At the DFT-HSE06 level, Ba2AlSbO6 (Fm-3m) (remark: without LO-TO splitting) shows a highest optical phonon frequency at Γ of 741 cm-1.

According to DFT-PBEsol, monoclinic NaO3 (sodium ozonide) (P2_1, monoclinic) (at 10 gigapascals) (remark: doubtful: the cells may differ in a second way, such as a distortion that only some of them made, so their differences needn't come from the stated change) has a mean density of states in a window of roughly ±0.2 eV centred on EF of 0.518 states/eV per atom.

According to DFT-r2SCAN, orthorhombic Cu4AgLi5 (Cmmm, orthorhombic) (under uniaxial strain of -0.75% in the [100] direction) has a cell volume per atom of 13.7 Å³ per atom.

According to PET-OMat-S (machine-learned potential), w-boron nitride (P6_3mc, hexagonal) (under uniaxial strain of -1.5% in the [11-20] direction) has a Tr(κL)/3 at 300 K of 670.8 W/mK, a κ_lat ⊥ c at 300 K of 692.0 W/mK, a c-axis phonon thermal conductivity κph at T = 300 K of 628.4 W/mK and an isotropic average of the lattice thermal conductivity tensor at 300 K in the absence of isotopic disorder of 1246 W/mK. In the lab, unstrained BN (hexagonal, P63/mmc) shows a thermal conductivity of 400 W/(m K) (in the basal plane) and a thermal conductivity of 1.7 W/(m K) (polycrystal, along c, 298 K, pyrolytic BN, textured). In the lab, unstrained BN (zincblende, F-43m) shows a thermal conductivity of 7.6 W/(cm K) (298 K).

At the DFT-r2SCAN level, tetragonal BiSr2F2 (I4/mmm, tetragonal) shows a cell volume per atom of 23.8 Å³ per atom.

According to DFT (LDA), tetragonal Ga2Cu2Zr (I4/mmm, tetragonal) has a cell volume per atom of 14.7 Å³ per atom.

According to DFT-PBEsol, plattnerite (lead(IV) oxide) ((100) in-plane biaxial strain of +2.4%, no out-of-plane cell relaxation) has a strain energy of 14.50 meV per atom and a mean in-plane stress σ∥ (positive = tensile) of 6.835 GPa.

According to DFT (LDA), monoclinic ordered Zr0.5Ti0.5Te2 (C2/m, monoclinic) (under uniaxial strain of +2.4% in the [100] direction) has a mean density of states in a window of roughly ±0.2 eV centred on EF of 0.389 states/eV per atom, a strain energy of 2.012 meV per atom and a uniaxial stress σ (positive in tension) of 0.865 GPa.